First-principles data

HSE predicts that Nb5Mo in P4/mmm has an average DOS within approximately ±0.4 eV of the Fermi level of 1.013 states/eV per atom. GGA-PBEsol gives orthorhombic Ga2Cr3Mn in Amm2 an average DOS within approximately ±0.4 eV of the Fermi level of 0.779 states/eV per atom and an energy of mixing ΔE_mix (reference states: Mn2Ga and Cr2Ga, both in space group I4/mmm) of -11.91 meV per atom. BEEF-vdW predicts that TaW2S4Se2 in Cm has an average DOS within approximately ±0.4 eV of the Fermi level of 0.307 states/eV per atom. r²SCAN gives a neutral Cu-on-Zn antisite (site 1 of 3) in MgLa2Cu3Zn4 in P-4m2 (40-atom cell) an average DOS within approximately ±0.4 eV of the Fermi level of 0.679 states/eV per atom. optB86b-vdW predicts that antimony on the silicon site in monoclinic AlSc2Si2 in C2/m (sublattice concentration 1/12) has an average DOS within approximately ±0.4 eV of the Fermi level of 0.458 states/eV per atom. LDA gives neutral titanium on the aluminum site (next to 4 Al, 4 Nb and 4 Ti) in orthorhombic Al4RuNbTi2 in Pmmm (cell size N_atoms = 32) an average DOS within approximately ±0.4 eV of the Fermi level of 0.689 states/eV per atom. GGA-PBEsol gives neutral molybdenum on the tantalum site (site 1 of 2) in rhombohedral Mo3Ta4 in R-3m (cell size N_atoms = 28) an average DOS within approximately ±0.4 eV of the Fermi level of 0.703 states/eV per atom. GGA-PBEsol gives sodium on the zirconium site (14-fold site) in trigonal Bi2RuZr6 in P31m (sublattice concentration 1/18) an average DOS within approximately ±0.4 eV of the Fermi level of 0.842 states/eV per atom. GGA-PBEsol predicts that cadmium on the magnesium site (next to 10 Mg) in monoclinic PdMg11Ca in C2/m (with 9.09% cadmium) has an average DOS within approximately ±0.4 eV of the Fermi level of 0.461 states/eV per atom. LDA predicts that trigonal Pt5S5Se3Te2 in P3m1 has an average DOS within approximately ±0.4 eV of the Fermi level of 0.291 states/eV per atom. HSE gives tin on the silicon site in trigonal diiron silicide in P-3m1 (sublattice concentration 1/12) an average DOS within approximately ±0.4 eV of the Fermi level of 0.367 states/eV per atom, a DOS spin polarization near E_F of -31.22 %, a total magnetic moment per cell of 53.79 Bohr magnetons and a max. atomic spin moment m_s of 2.983 Bohr magnetons. GGA-PBEsol gives Ti7BiGa4N4 in P-6m2 (middle pair) an average DOS within approximately ±0.4 eV of the Fermi level of 0.509 states/eV per atom and an E_int of the pair (< 0 for attraction) of -0.347 eV. HSEsol predicts that Hf substituting for Pt in CoPt3 in Pm-3m (1 in 24) has an average DOS within approximately ±0.4 eV of the Fermi level of 0.476 states/eV per atom, a DOS spin polarization near E_F of -4.48 % and a max. atomic spin moment m_s of 2.486 Bohr magnetons. MGGAC predicts that neutral helium at an interstitial site in trigonal Sr3Si5 in P31m (cell size N_atoms = 24) has an average DOS within approximately ±0.4 eV of the Fermi level of 0.234 states/eV per atom. HSE predicts that tetragonal Bi3La7N2 in I4/mmm has an average DOS within approximately ±0.4 eV of the Fermi level of 0.615 states/eV per atom. r²SCAN gives monoclinic AlZnLa in C2/m an average DOS within approximately ±0.4 eV of the Fermi level of 0.500 states/eV per atom, a VRH shear modulus G of 41.25 GPa, a VRH-averaged elastic modulus E of 99.31 GPa, a Poisson's ratio (Hill) of 0.204, an isotropic aggregate V_P of 4.471 km/s and a transverse wave speed c_T in a polycrystalline solid of 2.727 km/s.